Computed values

(11-20) TaNiSi surface (R-3m, rhombohedral), 3.9 Å film by HSE12s (remark: doubtful: it includes the strain energy of another functional's geometry) → specific surface energy 2.13 J m⁻²
(110) ordered Mg<sub>0.5</sub>Zn<sub>0.5</sub>Te surface (I-42d, tetragonal), 6.7 Å film by HSE06 → specific surface energy 0.33 J m⁻²
(010) Ba<sub>2</sub>IrO<sub>3</sub> surface (Immm, orthorhombic), 6.0 Å film by PBEsol → specific surface energy 1.21 J m⁻²
(010) Sc<sub>2</sub>TiRu<sub>3</sub>Si<sub>3</sub> surface (Amm2, orthorhombic), 17.4 Å film by HSE06 (remark: doubtful: it includes the strain energy of another functional's geometry) → specific surface energy 2.40 J m⁻²
(11-20) YCuSe<sub>2</sub> surface (P3m1, trigonal), 8.1 Å film by r²SCAN → specific surface energy 0.63 J m⁻²
(100) Sc<sub>2</sub>Te surface (C2/m, monoclinic), 15.0 Å film by PBEsol → specific surface energy 0.63 J m⁻²
(11-20) ordered Sc<sub>2</sub>In<sub>0.5</sub>Al<sub>0.5</sub> surface (P-6m2, hexagonal), 9.8 Å film by PBEsol → specific surface energy 1.32 J m⁻²
(10-10) Cu<sub>3</sub>Al surface (P6<sub>3</sub>/mmc, hexagonal), 8.9 Å film by HSE12s (remark: doubtful: it includes the strain energy of another functional's geometry) → specific surface energy 1.29 J m⁻²